First-principles data

## Ti2Ag2CoCuAl2 (space group P-4m2)
DFT (PBEsol) results
lowest optical phonon at the zone centre (negative if imaginary): 46.74 cm⁻¹

## monoclinic Li₂C₂N₂SeS (space group Pm)
PET-MAD-S 1.6 (machine-learned potential) results
lowest optical phonon at the zone centre (negative if imaginary): 51.10 cm⁻¹

## rhombohedral AgInBi (space group R3m)
PET-OMAD-S (machine-learned potential) results
lowest optical phonon at the zone centre (negative if imaginary): 32.63 cm⁻¹

## tetragonal MnFe₂PdCo₂ (space group P4mm)
DFT (PBEsol) results
remark: doubtful: it relaxed to a cell whose proportions differ from the given one's by over 8%
lowest optical phonon at the zone centre (negative if imaginary): 98.90 cm⁻¹

## hexagonal Hf₆Bi₂P (space group P6̄2m)
MACE-MPA-0 (machine-learned potential) results
lowest optical phonon at the zone centre (negative if imaginary): 63.60 cm⁻¹

## AsSeBr (space group P63mc)
PBEsol+D3 results
lowest optical phonon at the zone centre (negative if imaginary): 29.39 cm⁻¹

## rhombohedral GaAl₆N₄As₃ (space group R3m)
PET-MAD-S 1.6 (machine-learned potential) results
lowest optical phonon at the zone centre (negative if imaginary): 46.97 cm⁻¹

## rhombohedral As₂Sb₂Te₃ (space group R3̄m)
rVV10 results
lowest optical phonon at the zone centre (negative if imaginary): 41.75 cm⁻¹

## monoclinic C₇H₃IN₄ (space group P2₁), at 1.5 GPa
rVV10 results
lowest optical phonon at the zone centre (negative if imaginary): 38.73 cm⁻¹

## cubic Rb₂MgCaF₆ (space group Fm3̄m)
DFT (PBEsol) results
lowest optical phonon at the zone centre (negative if imaginary): 71.49 cm⁻¹

## hexagonal Co₅Cu (space group P6̄m2)
PET-OMat-S (machine-learned potential) results
lowest optical phonon at the zone centre (negative if imaginary): 67.80 cm⁻¹

## orthorhombic Co₂Cu₄AgNi (space group Pmm2)
MACE-MPA-0 (machine-learned potential) results
lowest optical phonon at the zone centre (negative if imaginary): 60.32 cm⁻¹

## tetragonal FeIr₄Al₃ (space group P4/mmm)
HSE06 hybrid DFT results
lowest optical phonon at the zone centre (negative if imaginary): 118.6 cm⁻¹

## triclinic C₉H₈INO₂S (space group P1̄)
rVV10 results
lowest optical phonon at the zone centre (negative if imaginary): 37.96 cm⁻¹

## monoclinic C₁₂H₃₀I₄N₂ (space group C2/m), at 3 GPa
r2SCAN meta-GGA results
lowest optical phonon at the zone centre (negative if imaginary): 22.07 cm⁻¹
mean electronic relative permittivity: 3.748
long-wavelength refractive index (mean over directions): 1.936

## rhombohedral Sr₃CoPtO₆ (space group R3̄c)
PET-OMat-S (machine-learned potential) results
lowest optical phonon at the zone centre (negative if imaginary): 107.1 cm⁻¹